First-principles data

1. fluorinated (-111) surface of monoclinic HfO2 with 18.3 F atoms per nm², Ti atom (bonded to 4 Cl, and to 2 F of the surface) of intact adsorbed TiCl4, adsorbed at an areal density of 0.76/nm²: r2SCAN+rVV10 (remark: the surface is metastable, as it has a lower form; partly dissociated, with a bond stretched by over 18%; a bond of the surface opens) shortest Ti–Cl bond 2.17 Å, d_max(Ti–Cl) 2.73 Å, shortest Ti–F bond length to the surface 2.07 Å, distance from Ti to the farthest surface F atom bonded to it 2.10 Å, vertical distance above the highest heavy atom of the adsorbate-free surface 1.3 Å